Fe2BaGe2 [I4/mmm] / r²SCAN / density 6.04 g/cm³ / energy above competing phases 149 meV/atom / cohesive energy 4.06 eV/atom / states at Fermi level 0.16 per eV per atom
Cr2Ni2Se5 [C2/c] / r2SCAN+rVV10 / density 6.31 g/cm³ / energy above competing phases 43 meV/atom / cohesive energy 4.00 eV/atom
MnAu2Sn3 [R3m] / r²SCAN / density 9.54 g/cm³ / energy above competing phases 56 meV/atom / cohesive energy 3.43 eV/atom / states at Fermi level 0.41 per eV per atom
mullite-type PbAlO4B / r2SCAN+U+rVV10 / density 6.43 g/cm³
InFeRh2 [Fm-3m] / r²SCAN / density 10.46 g/cm³ / energy above competing phases 18 meV/atom / cohesive energy 4.84 eV/atom / states at Fermi level 1.02 per eV per atom
HfNiBeS4 [P3m1] / r2SCAN+rVV10 / density 5.07 g/cm³ / energy above competing phases 43 meV/atom / cohesive energy 5.20 eV/atom / states at Fermi level 0.12 per eV per atom
PtSiSb2 [Pca21] / r2SCAN+rVV10 / density 8.84 g/cm³ / energy above competing phases 25 meV/atom / cohesive energy 4.51 eV/atom / states at Fermi level 0.03 per eV per atom
Hf2SiN4 [P21/c] / r²SCAN / density 9.64 g/cm³ / energy above competing phases 138 meV/atom / cohesive energy 6.76 eV/atom
ZnCrF4 [P3] / r2SCAN+U / density 4.42 g/cm³ / energy above competing phases 48 meV/atom / states at Fermi level 0.08 per eV per atom
Zn2Sb2S5 [P63/mmc] / r2SCAN+rVV10 / density 4.36 g/cm³ / energy above competing phases 135 meV/atom / cohesive energy 3.18 eV/atom
Fe2V2C3 [C2/m] / r²SCAN / density 6.29 g/cm³ / energy above competing phases 167 meV/atom / cohesive energy 6.11 eV/atom / states at Fermi level 0.34 per eV per atom
AuTi2Mg [Pm] / r²SCAN / density 7.55 g/cm³ / energy above competing phases 56 meV/atom / cohesive energy 3.97 eV/atom / states at Fermi level 0.68 per eV per atom